- zinc-blende InP [F-43m], Au on In's site, charge +1, spin 3/2, about Td symmetry, nucleus: In with 4 P at 2.56 Å, 7.22 Å from the atom with the most spin, mean of 12 alike: HSE06 hybrid DFT (remark: the ground state is unsure; the isotropic part lacks core polarization) principal ¹¹⁵In hyperfine coupling constant of smallest magnitude -5.65 MHz, ¹¹⁵In A-tensor principal component (middle in magnitude) -5.77 MHz, A(¹¹⁵In) principal value (largest in magnitude) -6.06 MHz
- bixbyite In$_{2}$O$_{3}$, (Mg$_{In}$–Mg$_{In}$) defect complex, charge -1, spin 1/2, on the In site with 6 O at a mean 2.18 Å and the In site with 6 O at a mean 2.19 Å, about C1 symmetry, nucleus: In with 6 O at 2.14 to 2.24 Å, 4.69 Å from the atom with the most spin: HSE06 hybrid DFT (remark: this charge is never the stable one; the isotropic part lacks core polarization) principal ¹¹⁵In hyperfine coupling constant of smallest magnitude -31.9 MHz, ¹¹⁵In A-tensor principal component (middle in magnitude) -38.3 MHz, A(¹¹⁵In) principal value (largest in magnitude) -38.6 MHz